crystal & symmetry & case & functional & bulk modulus K [GPa] & expt. \\
\hline
rock-salt BaS & Fm-3m & +1.5% biaxial strain in the (111) plane & PBEsol & 43 & unstrained BaS (Fm-3m): bulk modulus = 55.1 GPa (diamond-anvil powder XRD) \\
AsCa$_6$I$_3$P$_2$ & C2/m & - & PBEsol & 36 & - \\